Formula; Symmetry; System; Theory; Result
cesium nickel bromide; No. 194; (101̄1)-oriented surface, terminated by 0.5 Br (out of 2 Br), with half a plane of Ni, 1.5 Br (out of 2 Br) and CsBr beneath, from the bulk band edges; HSE06; IP 7.46 eV
InSbSe; No. 8; As at the Se position, 2a position with (x, y, z) = (0.42, 0, 0.74); r2SCAN+rVV10 with HSE06 band edges; "charge-state transition level (+/−) referenced to the VBM 0.24 eV; charge-state transition level (+/−) under the CBM 1.27 eV"
Nb3O5; Cc; (001) surface, ending in O over Nb and, on the other side, ending in O over Nb and O; r2SCAN; "average surface energy of the two slab faces 1.28 J m-2; directionally averaged mean tensile surface stress f -1.6 N/m"
Ba₂CoO₇Si₂; No. 113; (001)-oriented surface, terminated by 2 Ba, with 2 O beneath; r2SCAN+U; specific surface energy 0.98 J m-2